{"compound": "gaseous MoF2Cl2", "system": "name: dichlorodifluoromolybdenum", "method": "G0W0@ωB97X-D3(BJ)//ωB97X-D3(BJ)", "remark": "not checked against measurements", "EB of occupied level 7 (numbered from the HOMO, degenerate levels grouped) [eV]": 13.2, "EB of occupied level 8 (numbered from the HOMO, degenerate levels grouped) [eV]": 13.8, "EB of occupied level 9 (numbered from the HOMO, degenerate levels grouped) [eV]": 14.0, "EB of occupied level 10 (numbered from the HOMO, degenerate levels grouped) [eV]": 14.1, "EB of occupied level 11 (numbered from the HOMO, degenerate levels grouped) [eV]": 14.2, "EB of occupied level 12 (numbered from the HOMO, degenerate levels grouped) [eV]": 15.4}
{"compound": "gaseous Ir(iPr-amd)(CO)2", "system": "name: dicarbonyl(N,N'-diisopropylacetamidinato)iridium", "method": "G0W0@ωB97X-D3(BJ)//ωB97X-D3(BJ)", "remark": "not checked against measurements", "EB of occupied level 7 (numbered from the HOMO, degenerate levels grouped) [eV]": 11.2, "EB of occupied level 8 (numbered from the HOMO, degenerate levels grouped) [eV]": 11.8, "EB of occupied level 9 (numbered from the HOMO, degenerate levels grouped) [eV]": 12.3, "EB of occupied level 10 (numbered from the HOMO, degenerate levels grouped) [eV]": 12.6, "EB of occupied level 11 (numbered from the HOMO, degenerate levels grouped) [eV]": 12.9, "EB of occupied level 12 (numbered from the HOMO, degenerate levels grouped) [eV]": 13.1}
{"compound": "gaseous ReOCl3", "system": "name: trichlorooxorhenium", "method": "G0W0@ωB97X-D3(BJ)//ωB97X-D3(BJ)", "remark": "not checked against measurements", "EB of occupied level 7 (numbered from the HOMO, degenerate levels grouped) [eV]": 13.8, "EB of occupied level 8 (numbered from the HOMO, degenerate levels grouped) [eV]": 14.6, "EB of occupied level 9 (numbered from the HOMO, degenerate levels grouped) [eV]": 14.6, "EB of occupied level 10 (numbered from the HOMO, degenerate levels grouped) [eV]": 14.9, "EB of occupied level 11 (numbered from the HOMO, degenerate levels grouped) [eV]": 15.1, "EB of occupied level 12 (numbered from the HOMO, degenerate levels grouped) [eV]": 15.4}
{"compound": "gaseous AsCl2(NHMe)", "system": "name: dichloro(methylamino)arsine", "method": "G0W0@ωB97X-D3(BJ)//ωB97X-D3(BJ)", "EB of occupied level 7 (numbered from the HOMO, degenerate levels grouped) [eV]": 13.7, "EB of occupied level 8 (numbered from the HOMO, degenerate levels grouped) [eV]": 13.9, "EB of occupied level 9 (numbered from the HOMO, degenerate levels grouped) [eV]": 15.2, "EB of occupied level 10 (numbered from the HOMO, degenerate levels grouped) [eV]": 15.6, "EB of occupied level 11 (numbered from the HOMO, degenerate levels grouped) [eV]": 16.7, "EB of occupied level 12 (numbered from the HOMO, degenerate levels grouped) [eV]": 19.5}
{"compound": "gaseous IF3", "system": "name: iodine trifluoride", "method": "G0W0@ωB97X-D3(BJ)//ωB97X-D3(BJ)", "EB of occupied level 7 (numbered from the HOMO, degenerate levels grouped) [eV]": 17.2, "EB of occupied level 8 (numbered from the HOMO, degenerate levels grouped) [eV]": 18.1}
{"compound": "gaseous LaCp2(SH)", "system": "name: bis(cyclopentadienyl)(sulfanyl)lanthanum", "method": "G0W0@ωB97X-D3(BJ)//ωB97X-D3(BJ)", "remark": "not checked against measurements", "EB of occupied level 7 (numbered from the HOMO, degenerate levels grouped) [eV]": 12.5, "EB of occupied level 8 (numbered from the HOMO, degenerate levels grouped) [eV]": 13.1, "EB of occupied level 9 (numbered from the HOMO, degenerate levels grouped) [eV]": 13.3, "EB of occupied level 10 (numbered from the HOMO, degenerate levels grouped) [eV]": 13.7, "EB of occupied level 11 (numbered from the HOMO, degenerate levels grouped) [eV]": 17.5, "EB of occupied level 12 (numbered from the HOMO, degenerate levels grouped) [eV]": 18.0}
{"compound": "gaseous YCl2(SMe)", "system": "name: dichloro(methanethiolato)yttrium", "method": "G0W0@ωB97X-D3(BJ)//ωB97X-D3(BJ)", "remark": "not checked against measurements", "EB of occupied level 7 (numbered from the HOMO, degenerate levels grouped) [eV]": 12.9, "EB of occupied level 8 (numbered from the HOMO, degenerate levels grouped) [eV]": 15.4, "EB of occupied level 9 (numbered from the HOMO, degenerate levels grouped) [eV]": 20.0, "EB of occupied level 10 (numbered from the HOMO, degenerate levels grouped) [eV]": 24.0, "EB of occupied level 11 (numbered from the HOMO, degenerate levels grouped) [eV]": 24.2, "EB of occupied level 12 (numbered from the HOMO, degenerate levels grouped) [eV]": 33.7}
{"compound": "gaseous Al(vinyl)2", "system": "name: divinylaluminium", "method": "G0W0@ωB97X-D3(BJ)//ωB97X-D3(BJ)", "remark": "not checked against measurements", "EB of occupied level 7 (numbered from the HOMO, degenerate levels grouped) [eV]": 12.4, "EB of occupied level 8 (numbered from the HOMO, degenerate levels grouped) [eV]": 13.8, "EB of occupied level 9 (numbered from the HOMO, degenerate levels grouped) [eV]": 14.3, "EB of occupied level 10 (numbered from the HOMO, degenerate levels grouped) [eV]": 15.7, "EB of occupied level 11 (numbered from the HOMO, degenerate levels grouped) [eV]": 15.8, "EB of occupied level 12 (numbered from the HOMO, degenerate levels grouped) [eV]": 18.8}
{"compound": "gaseous GeBrI3", "system": "name: bromotriiodogermane", "method": "G0W0@ωB97X-D3(BJ)//ωB97X-D3(BJ)", "remark": "not checked against measurements", "EB of occupied level 7 (numbered from the HOMO, degenerate levels grouped) [eV]": 21.5, "EB of occupied level 8 (numbered from the HOMO, degenerate levels grouped) [eV]": 22.5, "EB of occupied level 9 (numbered from the HOMO, degenerate levels grouped) [eV]": 24.7}
{"compound": "gaseous Rh(MeCp)(C4H6)", "system": "name: (butadiene)(methylcyclopentadienyl)rhodium", "method": "G0W0@ωB97X-D3(BJ)//ωB97X-D3(BJ)", "remark": "not checked against measurements", "EB of occupied level 7 (numbered from the HOMO, degenerate levels grouped) [eV]": 11.2, "EB of occupied level 8 (numbered from the HOMO, degenerate levels grouped) [eV]": 12.5, "EB of occupied level 9 (numbered from the HOMO, degenerate levels grouped) [eV]": 12.8, "EB of occupied level 10 (numbered from the HOMO, degenerate levels grouped) [eV]": 13.3, "EB of occupied level 11 (numbered from the HOMO, degenerate levels grouped) [eV]": 13.8, "EB of occupied level 12 (numbered from the HOMO, degenerate levels grouped) [eV]": 14.6}
{"compound": "gaseous SiCl2(OSiH3)", "system": "name: dichloro(siloxo)silicon", "method": "G0W0@ωB97X-D3(BJ)//ωB97X-D3(BJ)", "remark": "not checked against measurements", "EB of occupied level 7 (numbered from the HOMO, degenerate levels grouped) [eV]": 13.9, "EB of occupied level 8 (numbered from the HOMO, degenerate levels grouped) [eV]": 14.6, "EB of occupied level 9 (numbered from the HOMO, degenerate levels grouped) [eV]": 14.9, "EB of occupied level 10 (numbered from the HOMO, degenerate levels grouped) [eV]": 15.2, "EB of occupied level 11 (numbered from the HOMO, degenerate levels grouped) [eV]": 15.6, "EB of occupied level 12 (numbered from the HOMO, degenerate levels grouped) [eV]": 17.1}
{"compound": "gaseous APTES", "system": "name: (3-aminopropyl)triethoxysilane", "method": "G0W0@ωB97X-D3(BJ)//ωB97X-D3(BJ)", "EB of occupied level 7 (numbered from the HOMO, degenerate levels grouped) [eV]": 11.9, "EB of occupied level 8 (numbered from the HOMO, degenerate levels grouped) [eV]": 12.2, "EB of occupied level 9 (numbered from the HOMO, degenerate levels grouped) [eV]": 12.6, "EB of occupied level 10 (numbered from the HOMO, degenerate levels grouped) [eV]": 13.4, "EB of occupied level 11 (numbered from the HOMO, degenerate levels grouped) [eV]": 13.7, "EB of occupied level 12 (numbered from the HOMO, degenerate levels grouped) [eV]": 13.9}
{"compound": "gaseous BMe2(OAc)", "system": "name: (acetato)dimethylborane", "method": "G0W0@ωB97X-D3(BJ)//ωB97X-D3(BJ)", "EB of occupied level 7 (numbered from the HOMO, degenerate levels grouped) [eV]": 14.2, "EB of occupied level 8 (numbered from the HOMO, degenerate levels grouped) [eV]": 15.1, "EB of occupied level 9 (numbered from the HOMO, degenerate levels grouped) [eV]": 15.2, "EB of occupied level 10 (numbered from the HOMO, degenerate levels grouped) [eV]": 17.0, "EB of occupied level 11 (numbered from the HOMO, degenerate levels grouped) [eV]": 17.6, "EB of occupied level 12 (numbered from the HOMO, degenerate levels grouped) [eV]": 17.6}
{"compound": "gaseous HfCp2Br2", "system": "name: dibromobis(cyclopentadienyl)hafnium", "method": "G0W0@ωB97X-D3(BJ)//ωB97X-D3(BJ)", "remark": "not checked against measurements", "EB of occupied level 7 (numbered from the HOMO, degenerate levels grouped) [eV]": 11.0, "EB of occupied level 8 (numbered from the HOMO, degenerate levels grouped) [eV]": 13.5, "EB of occupied level 9 (numbered from the HOMO, degenerate levels grouped) [eV]": 13.6, "EB of occupied level 10 (numbered from the HOMO, degenerate levels grouped) [eV]": 14.2, "EB of occupied level 11 (numbered from the HOMO, degenerate levels grouped) [eV]": 14.5, "EB of occupied level 12 (numbered from the HOMO, degenerate levels grouped) [eV]": 18.0}
{"compound": "gaseous CuCp(py)", "system": "name: (cyclopentadienyl)(pyridine)copper", "method": "G0W0@ωB97X-D3(BJ)//ωB97X-D3(BJ)", "remark": "not checked against measurements", "EB of occupied level 7 (numbered from the HOMO, degenerate levels grouped) [eV]": 11.4, "EB of occupied level 8 (numbered from the HOMO, degenerate levels grouped) [eV]": 11.9, "EB of occupied level 9 (numbered from the HOMO, degenerate levels grouped) [eV]": 11.9, "EB of occupied level 10 (numbered from the HOMO, degenerate levels grouped) [eV]": 12.5, "EB of occupied level 11 (numbered from the HOMO, degenerate levels grouped) [eV]": 12.6, "EB of occupied level 12 (numbered from the HOMO, degenerate levels grouped) [eV]": 13.8}
{"compound": "gaseous SiCl(OH)2", "system": "name: chlorodihydroxosilicon", "method": "G0W0@ωB97X-D3(BJ)//ωB97X-D3(BJ)", "remark": "not checked against measurements", "EB of occupied level 7 (numbered from the HOMO, degenerate levels grouped) [eV]": 13.5, "EB of occupied level 8 (numbered from the HOMO, degenerate levels grouped) [eV]": 14.0, "EB of occupied level 9 (numbered from the HOMO, degenerate levels grouped) [eV]": 14.4, "EB of occupied level 10 (numbered from the HOMO, degenerate levels grouped) [eV]": 14.5, "EB of occupied level 11 (numbered from the HOMO, degenerate levels grouped) [eV]": 15.9, "EB of occupied level 12 (numbered from the HOMO, degenerate levels grouped) [eV]": 16.3}